Calculated properties

Task: estimate the RPBE//rev-vdW-DF2 result for the reaction SiCl3I* → SiCl2I* + Cl* on Co/Si-terminated CoSi2(110) (remark: a lower path, on which other bonds change too, may exist; the reactant is unbound in this method, so this means little).
Answer: forward barrier E$_{a}$,fwd, referenced to the adsorbed reactant 1.12 eV

Q: What does r2SCAN+rVV10//rev-vdW-DF2 give for the elementary step Mo(C6H6)(CO)3* → Mo(CO)3* + C6H6* over Mo(110) in the presence of 9.1 preadsorbed NH species per nm² (1.75 nm² cell) (remark: the same calculation in rev-vdW-DF2 missed its lab check on clean surfaces' barriers; the layer rearranges into a lower form than its reference; counts from the reactant's rearranged layer; the top may be too high, as its layer is in a higher form than the reactant's; only an estimate, as no saddle converged)?
A: The forward barrier E$_{a}$,fwd, referenced to the adsorbed reactant is 2.30 eV.

Task: estimate the r2SCAN+rVV10//rev-vdW-DF2 result for the reaction H2O* → OH* + H* on Ru(0001) precovered with 2.0 CH2CHCHCH2 per nm² (1.02 nm² cell) (remark: the same calculation in rev-vdW-DF2 missed its lab check on clean surfaces' barriers).
Answer: forward barrier E$_{a}$,fwd, referenced to the adsorbed reactant 0.63 eV, reverse barrier referenced to the products adsorbed separately 1.30 eV and TS energy shift, covered minus clean surface, gas-referenced -0.03 eV

Task: estimate the r2SCAN+rVV10//rev-vdW-DF2 result for the reaction Al(CH3CH(CH2)CH3)I* → Al(CH3CH(CH2)CH3)* + I* on Al/Cu-terminated η2-CuAl(001) (axes b < c < a) (remark: the same calculation in rev-vdW-DF2 missed its lab check).
Answer: forward barrier E$_{a}$,fwd, referenced to the adsorbed reactant 0.20 eV

Q: What does optB88-vdW//rev-vdW-DF2 give for the reaction HCOOH* → COOH* + H* on Rh(111) precovered with 3.0 PF3 per nm² (1.01 nm² cell) (remark: the same calculation in rev-vdW-DF2 missed its lab check on clean surfaces' barriers)?
A: The forward barrier E$_{a}$,fwd, referenced to the adsorbed reactant is 0.46 eV and the reverse barrier referenced to the products adsorbed separately is 0.94 eV.

Task: estimate the optB88-vdW//rev-vdW-DF2 result for the elementary step AlH(CH$_{3}$)$_{2}$* → AlH(CH$_{3}$)* + CH$_{3}$* on the Al/Ni termination of NiAl(110) in the presence of 22.4 preadsorbed Ni atoms/nm² (0.94 nm² cell) (remark: the same calculation in rev-vdW-DF2 missed its lab check on clean surfaces' barriers; the surface itself rearranges; the program warned about an electronic state; the layer rearranges into a higher form than its reference, and a lower one may exist; an adsorbed state may be short-lived; it may split as it lands).
Answer: forward barrier E$_{a}$,fwd, referenced to the adsorbed reactant 0.41 eV

Q: What does optB88-vdW//rev-vdW-DF2 give for the surface reaction CH$_{3}$N_ads → CH$_{2}$N_ads + H_ads on NiSi(010) terminated by both Ni and Si atoms (axis convention b < a < c) (remark: the same calculation in rev-vdW-DF2 missed its lab check; the barrier may be too low, as DFT didn't follow the whole path)?
A: The forward barrier E$_{a}$,fwd, referenced to the adsorbed reactant is 1.31 eV.

Q: What does r2SCAN+rVV10//rev-vdW-DF2 give for CCCHCC(a) → CCHCC(a) + C(a), RuAl(110), Al/Ru termination (remark: the same calculation in rev-vdW-DF2 missed its lab check; the slab's lower magnetic state isn't used)?
A: The forward barrier E$_{a}$,fwd, referenced to the adsorbed reactant is 1.70 eV.

Q: What does RPBE//rev-vdW-DF2 give for iodine loss from adsorbed SiClI$_{3}$ (SiClI$_{3}$* → SiClI$_{2}$* + I*) on the Mo/Si-terminated (110) slab of tetragonal MoSi$_{2}$ (remark: the barrier may be too low, as DFT didn't follow the whole path)?
A: The forward barrier E$_{a}$,fwd, referenced to the adsorbed reactant is 0.29 eV and the TS energy vs. gas-phase reactant is -1.14 eV.

Task: estimate the optB88-vdW//rev-vdW-DF2 result for the reaction Zr(CH3O)(MeCp)* → Zr(MeCp)* + CH3O* on Al-terminated D023-ZrAl3(110) (remark: the same calculation in rev-vdW-DF2 missed its lab check).
Answer: forward barrier E$_{a}$,fwd, referenced to the adsorbed reactant 0.83 eV

Q: What does RPBE//rev-vdW-DF2 give for the reaction Ti(N(CH3)2)2(Cp)* → Ti(N(CH3)2)2* + (Cp)* on Si/Ti-terminated C54-TiSi2(131) (axes a < b < c)?
A: The forward barrier E$_{a}$,fwd, referenced to the adsorbed reactant is 2.11 eV.

Q: What does RPBE//rev-vdW-DF2 give for CHCHCO* dissociation into C$_{2}$H$_{2}$* and CO* on Ir(100)?
A: The forward barrier E$_{a}$,fwd, referenced to the adsorbed reactant is 0.05 eV.

Q: What does optB88-vdW//rev-vdW-DF2 give for SiH$_{4}$(ads) → SiH$_{3}$(ads) + H(ads) on NbSi$_{2}$(10$\bar{1}$2) (Si termination, I precoverage 5.2 nm⁻²) (1.53 nm² cell) (remark: the same calculation in rev-vdW-DF2 missed its lab check on clean surfaces' barriers; the layer rearranges into a higher form than its reference, and a lower one may exist; the surface itself rearranges)?
A: The forward barrier E$_{a}$,fwd, referenced to the adsorbed reactant is 0.27 eV.

Q: What does RPBE//rev-vdW-DF2 give for Al(C2H5)Cl2* → AlCl2* + C2H5* on the Al/Cu-terminated θ-CuAl2(101) surface?
A: The forward barrier E$_{a}$,fwd, referenced to the adsorbed reactant is 0.86 eV and the TS energy vs. gas-phase reactant is 0.32 eV.

Q: What does optB88-vdW//rev-vdW-DF2 give for the reaction SiH3Cl* → SiH2Cl* + H* on Ni-terminated δ-Ni2Si(100) (axes b < a < c) precovered with 13.4 Si per nm² (1.05 nm² cell) (remark: the same calculation in rev-vdW-DF2 missed its lab check on clean surfaces' barriers; the surface itself rearranges)?
A: The forward barrier E$_{a}$,fwd, referenced to the adsorbed reactant is 0.67 eV, the reverse barrier referenced to the products adsorbed separately is 1.87 eV and the TS energy vs. gas-phase reactant is 0.21 eV.

Q: What does rev-vdW-DF2 give for the reaction SiH3CH3* → CH3* + SiH3* on Si-terminated tetragonal WSi2(112) precovered with 14.5 Si per nm² (1.24 nm² cell) (remark: this method missed its lab check on clean surfaces' barriers; the surface itself rearranges; the layer rearranges into a lower form than its reference; an adsorbed state may be short-lived; the search may have missed a lower arrangement of the layer)?
A: The forward barrier E$_{a}$,fwd, referenced to the adsorbed reactant is 1.88 eV.